Relaxed structures from a DFT study of these cases:
- a Si dangling bond (backed by three Si) with Sb in place of the Si near the interface of Al2O3 on Si(001)
- a Si dangling bond (backed by three Si) near the interface of Al2O3 on Si(001)

They can include metastable forms and reference structures, such as a clean host or a free molecule. Learned potentials proposed many of the starting structures, and made any amorphous part.

A periodic cell (Al54H3O93SbSi103, charge +2), relaxed in r2SCAN:
254
Lattice="10.8885 0 0 0 10.8885 0 0.0498 0.3116 31.9149" pbc="T T T"
O 1.454 4.238 0.03
O 4.025 7.085 0.103
Si 8.361 2.568 0.533
Si 0.235 5.284 0.512
Si 5.097 5.912 0.517
Si 5.999 10.419 0.478
Si 7.73 8.75 0.617
Si 10.686 0.428 0.663
Si 2.562 3.176 0.677
Si 3.034 8.25 0.697
Si 6.859 1.326 1.826
Si 1.376 6.953 1.787
Si 6.798 6.965 1.82
Si 1.425 1.539 1.938
Si 9.56 4.153 1.857
Si 9.483 9.682 1.863
Si 4.096 4.332 1.969
Si 4.308 9.668 1.986
Si 5.506 2.826 3.134
Si 8.198 5.577 3.143
Si 2.834 0.144 3.214
Si 0.024 8.301 3.155
Si 8.197 0.121 3.33
Si 10.889 2.843 3.304
Si 2.696 5.651 3.295
Si 5.537 8.254 3.358
Si 6.847 4.204 4.519
Si 9.548 6.945 4.538
Si 1.409 9.661 4.524
Si 4.145 1.526 4.577
Si 1.372 4.237 4.621
Si 9.557 1.487 4.657
Si 4.097 6.947 4.651
Si 6.873 9.63 4.686
Si 0.062 0.108 5.945
Si 5.484 5.545 5.933
Si 5.477 0.145 5.976
Si 2.761 2.863 5.953
Si 8.184 2.877 5.962
Si 0.009 5.6 5.96
Si 2.738 8.327 5.966
Si 8.238 8.268 6.001
Si 1.399 1.483 7.303
Si 6.84 1.507 7.327
Si 4.122 4.215 7.303
Si 9.546 4.231 7.318
Si 6.835 6.908 7.311
Si 1.387 6.954 7.316
Si 4.102 9.671 7.324
Si 9.6 9.654 7.318
Si 2.739 0.127 8.7
Si 8.225 0.132 8.677
Si 0.021 2.842 8.674
Si 5.468 2.868 8.688
Si 2.767 5.579 8.671
Si 8.193 5.574 8.706
Si 0.046 8.308 8.704
Si 5.474 8.288 8.677
Si 4.106 1.496 10.013
Si 1.391 4.212 10.002
Si 9.554 6.964 10.031
Si 6.859 9.653 10.013
Si 9.555 1.492 10.067
Si 6.835 4.21 10.052
Si 4.123 6.926 10.05
Si 1.384 9.659 10.077
Si 5.509 0.158 11.352
Si 2.729 2.832 11.383
Si 8.163 2.841 11.447
Si 0.029 5.584 11.358
Si 5.515 5.588 11.448
Si 2.755 8.279 11.427
Si 8.201 8.306 11.434
Si 10.899 0.121 11.47
Si 4.147 4.147 12.691
Si 9.53 4.271 12.702
Si 4.176 9.679 12.665
Si 1.384 1.5 12.79
Si 6.798 1.469 12.821
Si 1.366 6.901 12.756
Si 6.892 6.945 12.835
Si 9.501 9.673 12.841
Si 2.796 5.487 14.026
Si 10.828 2.909 14.072
Si 5.521 8.412 14.114
Si 2.85 10.994 14.062
Si 5.418 2.837 14.201
Si 8.259 5.551 14.234
Si 10.861 8.238 14.151
Si 8.11 11.016 14.28
Si 4.165 6.926 15.234
Si 1.452 9.625 15.292
Si 1.424 4.142 15.374
Si 9.431 1.661 15.486
Si 6.811 4.181 15.532
Si 4.062 1.449 15.594
Si 9.583 6.926 15.669
Si 6.74 9.678 15.731
Si 2.693 8.113 16.606
Si 2.129 2.263 16.657
Si 5.676 5.887 16.674
Sb 0.253 0.349 16.837
Si 0.513 5.793 16.758
Si 7.969 8.091 17.045
Si 7.925 2.718 17.075
O 1.572 7.01 17.1
Si 5.564 0.428 17.159
O 6.848 6.894 17.267
O 6.938 1.381 17.527
H 4.887 5.339 17.79
O 3.608 8.706 17.773
O 0.438 5.038 18.187
O 2.237 2.42 18.293
O 8.535 8.754 18.383
O 8.314 3.352 18.474
O 5.159 0.378 18.775
Al 1.637 0.887 19.344
Al 1.018 3.669 19.311
O 1.56 10.056 19.287
Al 7.022 0.873 19.473
Al 3.766 8.273 19.455
O 8.783 0.609 19.615
O 5.468 7.627 19.577
O 0.34 2.065 19.698
O 2.451 4.711 19.666
O 5.374 4.742 19.813
Al 1.161 6.09 19.786
O 7.936 5.604 19.873
O 2.267 7.503 19.982
Al 8.666 9.611 19.951
Al 6.272 6.157 20.057
O 10.709 7.261 20.085
Al 7.688 3.773 20.186
O 6.596 2.321 20.316
O 6.924 10.131 20.303
Al 0.889 8.816 20.37
Al 4.41 0.208 20.491
O 0.146 4.764 20.53
O 2.881 1.072 20.584
Al 3.892 4.46 20.608
Al 9.842 1.573 20.662
Al 9.183 6.577 20.73
O 4.296 9.39 20.721
O 10.205 9.67 20.797
Al 6.043 8.693 20.993
O 8.139 8.092 21.089
O 9.102 3.108 21.191
O 4.141 3.057 21.65
O 6.129 6.666 21.785
O 5.286 0.734 21.928
O 6.954 4.073 22.049
O 3.447 5.555 22.019
O 10.631 0.932 22.08
Al 2.734 2.029 22.074
Al 5.865 2.517 22.084
O 1.403 9.243 22.126
O 1.505 3.308 22.221
Al 10.543 4.397 22.181
O 9.12 5.655 22.269
Al 10.642 10.032 22.533
O 6.251 9.151 22.747
Al 4.698 6.497 22.782
O 7.405 1.683 22.912
Al 8.23 8.44 22.892
Al 6.711 10.946 22.924
Al 8.365 3.131 22.987
Al 2.213 4.726 22.991
Al 7.268 5.572 23.116
O 0.755 5.668 23.055
O 10.023 8.318 23.186
O 8.391 10.219 23.239
O 4.01 7.977 23.297
O 2.117 1.052 23.379
Al 2.461 8.795 23.422
O 10.112 3.151 23.497
Al 0.343 1.712 23.652
O 5.325 2.739 23.966
O 5.521 5.564 23.991
Al 0.04 7.02 23.976
O 7.677 7.151 23.965
O 7.976 4.342 24.322
Al 5.013 9.213 24.279
O 10.733 10.836 24.279
O 2.998 4.099 24.41
O 5.808 10.845 24.524
O 1.492 7.886 24.601
O 3.264 9.875 24.62
Al 4.764 4.204 24.709
Al 9.116 10.482 24.855
Al 2.218 0.473 25.113
Al 5.122 1.437 25.097
O 1.037 2.03 25.409
O 10.27 6.166 25.367
Al 8.885 5.071 25.603
O 3.493 1.612 25.719
Al 7.4 7.678 25.654
O 5.716 8.301 25.651
O 8.552 9.047 25.709
Al 2.321 3.176 25.877
O 8.575 0.617 26.199
Al 1.984 8.413 26.253
O 7.728 6.099 26.45
O 1.492 10.207 26.429
O 4.488 4.346 26.483
O 1.859 4.929 26.53
O 5.905 2.035 26.572
O 9.883 4.233 26.823
O 3.472 7.444 26.766
Al 0.289 5.733 26.927
Al 3.396 5.707 27.071
Al 7.372 1.373 27.19
O 0.794 7.507 27.216
Al 5.194 8.114 27.422
Al 8.238 9.749 27.379
Al 4.729 2.861 27.671
O 7.255 8.289 27.693
Al 0.428 10.871 27.71
O 2.735 2.907 27.754
Al 9.687 2.979 27.996
O 9.961 9.724 27.953
O 7.979 2.648 28.188
Al 7.618 6.586 28.178
O 7.061 10.887 28.224
O 10.629 1.518 28.335
O 5.657 6.541 28.26
O 4.679 9.425 28.384
O 9.435 6.885 28.547
Al 10.638 8.132 28.51
O 0.526 5.214 28.693
O 4.434 1.35 28.766
Al 2.707 1.537 28.948
Al 1.918 4.19 28.909
O 3.319 5.286 28.855
O 1.8 10.935 28.924
O 5.601 3.772 28.953
Al 5.456 10.754 29.11
O 7.96 5.219 29.301
Al 5.008 5.395 29.409
Al 7.282 3.631 29.526
Al 9.812 5.401 29.617
O 9.913 3.507 29.694
O 1.657 2.679 29.917
O 0.56 8.565 29.92
Al 10.857 2.061 30.163
Al 1.405 9.936 30.363
O 5.697 10.916 30.835
O 0.389 0.419 31.025
O 5.528 5.543 31.032
O 7.521 3.152 31.154
O 10.281 6.009 31.172
H 8.203 8.678 31.152
H 3.446 2.865 31.53
O 2.624 9.629 31.501
O 9.774 1.971 31.887

A periodic cell (Al54H3O93SbSi103), relaxed in r2SCAN:
254
Lattice="10.8885 0 0 0 10.8885 0 0.0498 0.3116 31.9149" pbc="T T T"
O 1.444 4.238 0.035
O 4.027 7.088 0.104
Si 8.364 2.578 0.544
Si 0.232 5.292 0.524
Si 5.101 5.917 0.529
Si 5.999 10.426 0.488
Si 7.728 8.756 0.632
Si 10.69 0.438 0.674
Si 2.556 3.183 0.692
Si 3.037 8.251 0.711
Si 6.86 1.333 1.834
Si 1.377 6.958 1.803
Si 6.798 6.969 1.836
Si 9.559 4.162 1.87
Si 9.487 9.691 1.873
Si 1.424 1.545 1.954
Si 4.098 4.335 1.976
Si 4.307 9.675 1.996
Si 5.507 2.832 3.146
Si 2.834 0.149 3.228
Si 8.197 5.584 3.158
Si 0.025 8.308 3.166
Si 8.199 0.13 3.34
Si 10.888 2.85 3.317
Si 2.7 5.654 3.305
Si 5.535 8.264 3.369
Si 6.848 4.209 4.538
Si 1.409 9.666 4.543
Si 4.148 1.531 4.594
Si 1.375 4.241 4.638
Si 9.55 6.951 4.557
Si 9.557 1.493 4.676
Si 4.098 6.952 4.668
Si 6.875 9.636 4.702
Si 5.484 5.552 5.943
Si 0.063 0.117 5.955
Si 5.481 0.151 5.984
Si 2.762 2.868 5.962
Si 8.184 2.881 5.973
Si 0.012 5.605 5.968
Si 2.739 8.329 5.974
Si 8.238 8.276 6.01
Si 1.404 1.488 7.324
Si 6.842 1.511 7.349
Si 4.126 4.218 7.32
Si 9.55 4.235 7.335
Si 6.839 6.912 7.33
Si 1.39 6.957 7.335
Si 4.104 9.674 7.338
Si 9.602 9.659 7.336
Si 2.744 0.129 8.703
Si 8.229 0.135 8.683
Si 0.023 2.848 8.677
Si 5.47 2.873 8.694
Si 2.769 5.582 8.675
Si 8.198 5.578 8.71
Si 0.048 8.314 8.708
Si 5.474 8.293 8.679
Si 4.111 1.497 10.029
Si 1.394 4.214 10.018
Si 9.559 6.969 10.046
Si 6.861 9.654 10.028
Si 9.562 1.493 10.084
Si 6.841 4.215 10.067
Si 4.128 6.928 10.064
Si 1.388 9.662 10.091
Si 5.514 0.162 11.352
Si 2.731 2.831 11.377
Si 8.169 2.843 11.442
Si 0.034 5.591 11.358
Si 5.525 5.596 11.441
Si 2.755 8.28 11.421
Si 8.202 8.306 11.431
Si 0.019 0.124 11.471
Si 4.146 4.156 12.688
Si 9.535 4.276 12.712
Si 4.181 9.675 12.669
Si 1.391 1.505 12.805
Si 6.812 1.466 12.832
Si 1.372 6.904 12.771
Si 9.508 9.665 12.849
Si 6.896 6.952 12.851
Si 2.808 5.492 14.009
Si 10.84 2.921 14.062
Si 10.858 8.236 14.149
Si 5.521 8.406 14.101
Si 2.85 10.988 14.051
Si 5.425 2.841 14.167
Si 8.262 5.556 14.229
Si 8.126 11.015 14.273
Si 4.153 6.939 15.251
Si 1.466 9.606 15.301
Si 1.426 4.168 15.378
Si 9.443 1.676 15.494
Si 6.801 4.185 15.53
Si 4.079 1.449 15.573
Si 9.586 6.923 15.696
Si 6.751 9.664 15.728
Si 2.164 2.286 16.615
Si 2.683 8.104 16.599
Si 5.677 5.886 16.651
Sb 0.304 0.394 16.792
Si 0.513 5.792 16.769
Si 7.919 2.731 17.036
Si 7.961 8.084 17.04
Si 5.579 0.415 17.107
O 1.572 7.003 17.163
O 6.841 6.883 17.304
O 6.95 1.374 17.514
H 4.872 5.345 17.762
O 3.591 8.713 17.777
O 0.432 5.034 18.218
O 2.256 2.421 18.267
O 8.507 8.744 18.407
O 8.262 3.356 18.463
O 5.181 0.367 18.742
Al 1.632 0.858 19.289
Al 1.097 3.641 19.262
O 1.568 10.023 19.323
Al 7.024 0.892 19.415
Al 3.731 8.294 19.449
O 8.787 0.62 19.603
O 2.526 4.709 19.596
O 5.439 7.639 19.585
O 0.364 2.066 19.681
O 5.451 4.707 19.824
Al 1.181 6.061 19.76
O 7.936 5.632 19.855
Al 8.655 9.644 19.938
Al 6.273 6.181 20.015
O 2.264 7.483 20.012
Al 7.62 3.793 20.141
O 10.706 7.215 20.098
O 6.58 2.3 20.319
O 6.913 10.173 20.324
Al 4.439 0.211 20.434
Al 0.878 8.784 20.372
O 2.905 1.07 20.52
Al 9.843 1.617 20.621
Al 3.93 4.446 20.574
O 0.31 4.687 20.59
Al 9.133 6.646 20.703
O 4.291 9.404 20.717
O 10.189 9.641 20.799
Al 6.031 8.714 20.98
O 8.097 8.122 21.091
O 9.074 3.147 21.15
O 4.15 3.054 21.631
O 6.116 6.644 21.772
O 5.233 0.741 21.938
O 10.625 0.945 22.04
O 3.425 5.512 22.003
Al 2.833 1.922 22.069
Al 5.861 2.51 22.07
O 6.938 4.07 22.052
Al 10.451 4.454 22.149
O 1.389 9.219 22.125
O 9.096 5.703 22.232
O 1.542 3.126 22.385
Al 10.654 10.049 22.517
Al 4.668 6.483 22.749
O 6.235 9.148 22.747
O 7.379 1.68 22.907
Al 8.219 8.458 22.894
Al 6.683 10.942 22.915
Al 8.339 3.13 22.964
Al 2.19 4.66 22.974
O 0.734 5.619 23.063
Al 7.238 5.586 23.096
O 10.009 8.315 23.181
O 2.193 0.901 23.337
O 3.997 7.977 23.269
O 8.37 10.231 23.253
O 10.082 3.183 23.439
Al 2.443 8.78 23.418
Al 0.443 1.823 23.506
O 5.306 2.741 23.97
O 5.505 5.582 23.98
Al 10.918 7.005 23.953
O 7.669 7.157 23.958
O 10.767 10.832 24.245
O 7.966 4.357 24.306
Al 4.997 9.189 24.283
O 3.009 4.143 24.426
O 5.752 10.838 24.509
O 1.479 7.851 24.582
Al 4.769 4.219 24.707
O 3.218 9.769 24.733
Al 9.152 10.496 24.841
Al 2.159 0.457 25.091
Al 5.089 1.434 25.093
O 1.052 2.072 25.294
O 10.26 6.171 25.361
Al 8.882 5.071 25.592
Al 7.413 7.687 25.648
O 5.725 8.296 25.649
O 3.46 1.588 25.704
O 8.566 9.057 25.701
Al 2.327 3.176 25.85
O 8.575 0.62 26.19
Al 2.018 8.453 26.202
O 7.728 6.103 26.445
O 1.447 10.234 26.437
O 4.505 4.355 26.485
O 1.858 4.926 26.545
O 5.89 2.029 26.565
O 9.883 4.232 26.811
O 3.484 7.446 26.759
Al 0.292 5.757 26.915
Al 3.399 5.713 27.06
Al 7.369 1.381 27.178
O 0.815 7.532 27.186
Al 5.197 8.118 27.417
Al 8.239 9.762 27.365
O 2.741 2.905 27.734
Al 4.735 2.873 27.675
O 7.264 8.297 27.682
Al 0.418 10.87 27.742
Al 9.684 2.988 27.993
O 9.948 9.731 27.962
O 7.973 2.659 28.177
Al 7.625 6.596 28.171
O 7.062 10.897 28.215
O 10.626 1.528 28.334
O 5.667 6.552 28.266
O 4.689 9.435 28.374
O 9.45 6.891 28.525
Al 10.654 8.139 28.484
O 0.527 5.234 28.681
O 4.438 1.362 28.771
O 3.325 5.289 28.844
Al 2.709 1.549 28.945
Al 1.916 4.202 28.875
O 1.807 10.946 28.932
O 5.609 3.784 28.953
Al 5.461 10.762 29.115
O 7.969 5.233 29.296
Al 5.01 5.407 29.414
Al 7.291 3.645 29.528
Al 9.822 5.415 29.616
O 9.914 3.522 29.684
O 1.653 2.698 29.893
O 0.573 8.583 29.892
Al 10.857 2.08 30.178
Al 1.41 9.946 30.374
O 5.705 10.92 30.835
O 0.397 0.432 31.027
O 5.53 5.555 31.034
O 7.535 3.161 31.15
O 10.294 6.021 31.167
H 8.194 8.689 31.161
H 3.424 2.868 31.53
O 2.628 9.621 31.501
O 9.783 1.985 31.879

A periodic cell (Al54H3O93SbSi103), relaxed in HSE06:
254
Lattice="10.8885 0 0 0 10.8885 0 0.0498 0.3116 31.9149" pbc="T T T"
O 1.417 4.223 0.089
O 4.01 7.087 0.132
Si 0.215 5.287 0.547
Si 5.09 5.922 0.539
Si 5.992 10.422 0.508
Si 8.362 2.579 0.554
Si 10.685 0.457 0.684
Si 2.537 3.177 0.727
Si 3.018 8.245 0.734
Si 7.721 8.762 0.668
Si 6.857 1.334 1.844
Si 1.364 6.952 1.825
Si 9.542 4.164 1.893
Si 6.783 6.973 1.857
Si 9.485 9.704 1.89
Si 1.409 1.547 1.99
Si 4.095 4.336 1.988
Si 4.294 9.674 2.008
Si 2.828 0.15 3.247
Si 5.505 2.834 3.156
Si 8.184 5.59 3.176
Si 0.019 8.314 3.181
Si 10.875 2.858 3.34
Si 2.697 5.653 3.32
Si 8.195 0.138 3.353
Si 5.525 8.269 3.385
Si 4.145 1.536 4.605
Si 6.841 4.211 4.553
Si 9.543 6.957 4.568
Si 1.406 9.667 4.559
Si 9.548 1.499 4.695
Si 1.371 4.245 4.653
Si 4.092 6.955 4.682
Si 6.87 9.642 4.711
Si 0.06 0.122 5.966
Si 5.479 0.157 5.993
Si 2.76 2.872 5.972
Si 8.178 2.889 5.988
Si 0.009 5.613 5.977
Si 5.479 5.557 5.953
Si 2.735 8.332 5.988
Si 8.234 8.283 6.018
Si 1.403 1.493 7.331
Si 4.123 4.223 7.329
Si 9.549 4.243 7.342
Si 6.837 6.917 7.337
Si 1.388 6.962 7.345
Si 4.103 9.68 7.344
Si 9.6 9.665 7.343
Si 6.839 1.517 7.359
Si 2.745 0.135 8.708
Si 8.23 0.142 8.687
Si 0.024 2.855 8.681
Si 5.469 2.88 8.701
Si 2.77 5.588 8.681
Si 8.199 5.586 8.714
Si 0.048 8.322 8.713
Si 5.475 8.301 8.683
Si 4.112 1.503 10.033
Si 1.396 4.22 10.02
Si 9.561 6.976 10.049
Si 6.864 9.66 10.03
Si 9.564 1.501 10.086
Si 6.842 4.223 10.069
Si 4.13 6.936 10.066
Si 1.39 9.669 10.094
Si 5.519 0.17 11.351
Si 2.733 2.838 11.378
Si 8.172 2.852 11.439
Si 0.039 5.599 11.356
Si 5.528 5.605 11.44
Si 2.759 8.288 11.42
Si 8.205 8.315 11.431
Si 0.023 0.133 11.47
Si 4.15 4.165 12.684
Si 9.54 4.284 12.706
Si 4.188 9.683 12.666
Si 1.395 1.511 12.805
Si 6.817 1.477 12.828
Si 1.378 6.912 12.767
Si 6.902 6.959 12.848
Si 9.514 9.674 12.844
Si 2.814 5.501 14.003
Si 2.861 10.999 14.045
Si 10.843 2.929 14.055
Si 10.866 8.246 14.141
Si 5.528 8.414 14.095
Si 5.434 2.854 14.16
Si 8.273 5.566 14.221
Si 8.134 11.025 14.262
Si 4.165 6.942 15.247
Si 1.482 9.611 15.288
Si 1.428 4.178 15.366
Si 9.451 1.681 15.486
Si 6.817 4.195 15.519
Si 4.088 1.464 15.563
Si 9.596 6.933 15.684
Si 6.763 9.677 15.713
Si 2.168 2.3 16.597
Si 5.699 5.898 16.642
Si 2.692 8.104 16.59
Sb 0.337 0.417 16.757
Si 0.518 5.799 16.762
Si 7.928 2.736 17.028
Si 7.975 8.101 17.024
Si 5.595 0.428 17.089
O 1.574 7.01 17.134
O 6.854 6.909 17.28
O 6.964 1.379 17.498
H 4.917 5.349 17.765
O 3.589 8.7 17.78
O 2.234 2.433 18.248
O 0.447 5.049 18.215
O 8.519 8.758 18.388
O 8.265 3.354 18.456
O 5.198 0.378 18.722
Al 1.62 0.855 19.278
Al 1.092 3.641 19.258
O 1.541 10.025 19.328
Al 7.033 0.895 19.403
Al 3.72 8.286 19.45
O 8.791 0.615 19.6
O 2.512 4.702 19.623
O 5.423 7.618 19.619
O 0.363 2.064 19.68
O 5.426 4.706 19.833
Al 1.168 6.054 19.765
O 7.923 5.619 19.861
Al 8.654 9.638 19.928
Al 6.263 6.164 20.05
O 2.249 7.482 20.009
Al 7.629 3.782 20.137
O 10.696 7.207 20.104
O 6.582 2.299 20.309
O 6.917 10.172 20.304
Al 4.446 0.226 20.408
Al 0.866 8.779 20.373
O 2.909 1.077 20.495
Al 9.844 1.609 20.619
Al 3.918 4.439 20.592
O 0.288 4.679 20.581
Al 9.124 6.636 20.705
O 4.291 9.421 20.685
O 10.175 9.628 20.807
Al 6.023 8.734 20.962
O 9.069 3.133 21.147
O 8.084 8.112 21.082
O 4.146 3.042 21.639
O 6.125 6.609 21.799
O 5.238 0.737 21.918
O 10.621 0.933 22.036
O 3.426 5.5 22.026
Al 2.825 1.909 22.057
Al 5.862 2.502 22.064
O 6.939 4.056 22.053
Al 10.448 4.447 22.147
O 1.376 9.201 22.128
O 9.093 5.694 22.231
O 1.546 3.118 22.389
Al 10.646 10.039 22.518
O 6.223 9.143 22.729
Al 4.673 6.472 22.765
O 7.373 1.673 22.906
Al 8.21 8.446 22.885
Al 6.674 10.936 22.906
Al 8.336 3.123 22.956
Al 2.186 4.649 22.985
O 0.731 5.609 23.059
Al 7.235 5.576 23.098
O 9.999 8.306 23.186
O 2.18 0.885 23.32
O 3.994 7.97 23.262
O 8.355 10.218 23.252
O 10.081 3.17 23.426
Al 2.435 8.765 23.416
Al 0.441 1.81 23.498
Al 10.913 6.995 23.949
O 5.303 2.735 23.973
O 5.502 5.571 23.997
O 7.662 7.152 23.957
O 10.752 10.826 24.241
O 7.975 4.352 24.301
Al 4.988 9.182 24.276
O 2.998 4.151 24.45
O 5.737 10.83 24.492
O 1.476 7.837 24.58
Al 4.764 4.207 24.712
O 3.206 9.755 24.724
Al 9.14 10.479 24.836
Al 2.151 0.442 25.077
Al 5.089 1.425 25.088
O 1.057 2.058 25.283
O 10.276 6.151 25.36
Al 8.886 5.066 25.589
Al 7.407 7.682 25.645
O 5.719 8.296 25.645
O 3.456 1.568 25.677
O 8.564 9.043 25.696
Al 2.343 3.141 25.848
O 8.548 0.592 26.19
Al 2.013 8.442 26.2
O 7.739 6.103 26.44
O 1.45 10.226 26.44
O 4.517 4.344 26.488
O 5.881 2.006 26.571
O 1.864 4.885 26.615
O 9.879 4.225 26.811
O 3.482 7.436 26.757
Al 0.287 5.75 26.924
Al 3.423 5.704 27.065
Al 7.361 1.365 27.189
O 0.812 7.523 27.185
Al 5.205 8.115 27.419
Al 8.237 9.759 27.353
O 2.777 2.872 27.715
Al 4.748 2.866 27.689
O 7.26 8.29 27.668
Al 0.423 10.864 27.749
O 9.947 9.73 27.944
Al 9.68 2.984 27.996
O 7.972 2.648 28.176
Al 7.629 6.591 28.164
O 7.065 10.885 28.229
O 10.628 1.527 28.33
O 5.669 6.544 28.26
O 4.703 9.424 28.385
O 9.445 6.896 28.536
Al 10.648 8.142 28.477
O 0.514 5.237 28.686
O 4.45 1.355 28.794
Al 1.917 4.204 28.786
O 3.339 5.274 28.837
O 1.809 10.955 28.943
Al 2.721 1.551 28.952
O 5.623 3.781 28.962
Al 5.468 10.749 29.133
O 7.974 5.23 29.289
Al 5.018 5.402 29.418
Al 7.307 3.641 29.534
Al 9.823 5.417 29.623
O 9.906 3.516 29.683
O 1.658 2.723 29.854
O 0.558 8.616 29.875
Al 10.875 2.093 30.17
Al 1.403 9.96 30.384
O 5.708 10.901 30.854
O 0.409 0.461 31.041
O 5.518 5.574 31.039
O 7.539 3.173 31.161
O 10.291 6.007 31.18
H 8.191 8.692 31.202
O 2.596 9.608 31.527
H 3.376 2.848 31.557
O 9.783 1.998 31.893
